Computed values

| crystal | symmetry | functional | remark | result |
|---|---|---|---|---|
| orthorhombic Mn4V3Si | Pmmm | SOGGA | doubtful | N(E) within ~0.2 eV of EF 0.711 states/eV per atom; DOS spin polarization near EF -49.98 %; maximum atom-resolved spin moment 1.654 μ_B |
| SrZn2InGe | I4mm | r²SCAN+rVV10 | - | N(E) within ~0.2 eV of EF 0.210 states/eV per atom |